Compound; Space group; Case; Theory; Result
H2Pb2O3; P-3m1; -; DFT (LDA); theoretical band gap 0.5 eV
VPtS3Se; P3m1; spins ferromagnetic; r²SCAN+D3(BJ); formation energy -0.7 eV per atom